DFT-r2SCAN gives PtCuBe2 (P4/mmm) a density ρ of 10.83 g/cm³, a formation energy ΔEcp relative to the most competing phases of 48 meV/atom, a cohesive energy of the solid of 4.73 eV atom⁻¹ and a DOS(EF) of 0.29 per eV per atom.
DFT-r2SCAN gives LiGdHg22Cd8S32 (P-42m) a V/N of 25.8 Å^3/atom.
Experimentally, La2TiO5 (Pnma) has a density of 5500 kg/m³. r2SCAN+U predicts that La2TiO5 (Pnma) has a density ρ of 5.43 g/cm³ and a formation energy ΔEcp relative to the most competing phases of -22 meV/atom.
the study of adsorption in HSE06 (starting from r2SCAN's structures) gives a (10-12) slab of MnAs2O6 (P-31m) (slab: large) a CO adsorption energy (HSE06) of -0.41 eV.
RPBE gives DyFeSi (P4/nmm) (compare: mixture) (remark: 4f levels left out) a V_RPBE of 18.09 Å^3/atom and a RPBE formation energy of -0.593 eV atom⁻¹.
DFT-r2SCAN predicts that Hf2TaC3 (I4/mmm) has a density ρ of 13.27 g/cm³, a formation energy ΔEcp relative to the most competing phases of 16 meV/atom, a cohesive energy of the solid of 8.23 eV atom⁻¹ and a DOS(EF) of 0.20 per eV per atom.
DFT-r2SCAN gives ErNi2B2 (C2/c) a V/N of 11.8 Å^3/atom.
DFT-r2SCAN gives Sr2RuTaO6 (P2_1/c) a formation energy from the elements of -2.75 eV atom⁻¹.
DFT-r2SCAN gives ordered TiGe0.5Si1.5 (Pmma) a magnetic moment per atom of 0.00 Bohr magnetons per atom.
r2SCAN+rVV10 gives Na17CaMg18RhBi17 (Cm) a V/N of 28.0 Å^3/atom.
DFT-HSE06 gives Tl4GeS3 (P2_1/m) a theoretical smallest valence-to-conduction band separation at the same k-point of 1.01 eV.
DFT-r2SCAN predicts that Hf3Pt2CuIn2Sb (I-4m2) has a density ρ of 11.90 g/cm³, a formation energy ΔEcp relative to the most competing phases of 28 meV/atom and a cohesive energy of the solid of 5.38 eV atom⁻¹.
DFT-r2SCAN predicts that a (010) slab of KSbO2 (C2/c) has a surface energy of 0.17 J m⁻².
r2SCAN+rVV10 predicts that LiPd2ScTe2 (P-4m2) has a V/N of 20.9 Å^3/atom.
r2SCANh predicts that tristrontium tungstate (Sr3WO6) (R-3) has a formation energy from the elements of -2.96 eV atom⁻¹.
DFT-HSE06 gives double perovskite LiLa2TaO6 a V/N of 13.0 Å^3/atom.
r2SCAN+rVV10 predicts that ReSb5O12(SO4)4 (P1) has a shear modulus of 45 GPa and an elastic modulus of 105 GPa.
DFT-r2SCAN predicts that WRu3 (P-6m2) has a bulk modulus B0 of 328 GPa.
DFT-r2SCAN gives BaHf(BO3)2 (R-3) a formation energy from the elements of -3.21 eV atom⁻¹.
r2SCAN+rVV10 gives Co3Bi2S2 (I2_13) a bulk modulus B0 of 78 GPa.
DFT-r2SCAN predicts that double perovskite Ba2MgTeO6 has a density ρ of 6.44 g/cm³, a formation energy ΔEcp relative to the most competing phases of -77 meV/atom and a cohesive energy of the solid of 5.03 eV atom⁻¹.
r2SCAN+U predicts that BaCoO2 (Cmmm) has a max. atomic moment of 2.46 μ_B, a μ_0M_s of 0.00 T and an energy by which FM order is favored over the best competing order of -114 meV per magnetic atom.
DFT-r2SCAN predicts that Fe10Pd17Al3 (Cmmm) has a magnetic moment per atom of 1.20 Bohr magnetons per atom.
r2SCAN+rVV10 gives ordered ZnTe0.25Se0.75 (P3m1) a V/N of 23.8 Å^3/atom.
DFT-r2SCAN gives K2Sc3Zr6O4N8 (Cm) a density ρ of 4.93 g/cm³, a cohesive energy of the solid of 6.54 eV atom⁻¹ and a DOS(EF) of 0.158 per eV per atom.
DFT-r2SCAN gives a (21-31) slab of Hf2W3Ru (R-3m) a WF of 3.81 eV.
r2SCAN+rVV10 predicts that vanadium monosulfide (VS) (P2/c) has a max. atomic moment of 2.31 μ_B, a μ_0M_s of 0.00 T and an energy by which FM order is favored over the best competing order of -314 meV per magnetic atom.
DFT-r2SCAN predicts that KBa7Sr7Gd(O2)16 (P1) has a formation energy from the elements of -2.04 eV atom⁻¹.
DFT-r2SCAN gives beryllium molybdate (BeMoO4) (Pm-3n) a density ρ of 2.02 g/cm³, a formation energy ΔEcp relative to the most competing phases of 21 meV/atom and a cohesive energy of the solid of 5.82 eV atom⁻¹.
DFT-r2SCAN predicts that MoNiP (P-62m) has a shear modulus of 101 GPa and an elastic modulus of 267 GPa.
DFT-r2SCAN gives ScVRu2 (P4/mmm) a density ρ of 8.45 g/cm³, a formation energy ΔEcp relative to the most competing phases of 47 meV/atom, a cohesive energy of the solid of 5.80 eV atom⁻¹ and a DOS(EF) of 0.42 per eV per atom.
DFT-r2SCAN predicts that manganese mononitride (MnN) (P6_3/mmc) has a shear modulus of 67 GPa and an elastic modulus of 180 GPa.